Computed values

Compound	System	Method	Remark	Result
elementary step SiH4(ad) → SiH3(ad) + H(ad) on acac-modified Rh(111) (ligand density 1.9 nm⁻²)	1.57 nm² cell, acac: acetylacetonate	r2SCAN+rVV10//rev-vdW-DF2	not checked against measurements; an adsorbed state may be short-lived; it may split as it lands; the slab's lower magnetic state isn't used	reaction energy at infinite separation of the adsorbed species -2.33 eV
the reaction CH3CH2CH3* → CH3CH2CH2* + H* on Ru(0001)	-	r2SCAN+rVV10//rev-vdW-DF2	not checked against measurements	reaction energy at infinite separation of the adsorbed species -0.40 eV
the reaction CH3CH2CH2CH2* → CH3CH2CHCH2* + H* on Mo(110)	-	optB88-vdW//rev-vdW-DF2	not checked against measurements	reaction energy at infinite separation of the adsorbed species -0.50 eV
*SiI3CH3 → *CH3 + *SiI3 on the Si-terminated (112) facet of tetragonal-phase MoSi2	-	rev-vdW-DF2	not checked against measurements	reaction energy at infinite separation of the adsorbed species -1.22 eV
non-crystalline Al2O3 with 7.2 surface OH groups per square nanometer	reaction WF6 → WF5* + F* at a full inhibitor layer of acetic acid (bound by AcOH + OH* → C2H3O2* + H2O; 5.4 per nm²), less one molecule per cell,, 1.11 nm² of surface per supercell	rev-vdW-DF2//r2SCAN+rVV10	not checked against measurements; a product has no bond to the surface, and might desorb; a surface atom is drawn up, over an unknown barrier; one patch of a glass that a learned potential made; the reference layer relaxed to a lower form; the slab has a lower form	ΔE_rxn (separated reactants → adsorbed products) 0.22 eV
the reaction SiBrI* → SiI* + Br* on Si-terminated Mo3Si(110)	-	rev-vdW-DF2	not checked against measurements	reaction energy at infinite separation of the adsorbed species 0.00 eV
SiBrI3_ads → SiI3_ads + Br_ads on silicon-terminated TaSi2(10-12)	-	optB88-vdW//rev-vdW-DF2	not checked against measurements	reaction energy at infinite separation of the adsorbed species -1.43 eV
NH3* + F* → NH2* + HF* step on the (111) surface of Ir	-	RPBE//rev-vdW-DF2	not checked against measurements	reaction energy at infinite separation of the adsorbed species 0.29 eV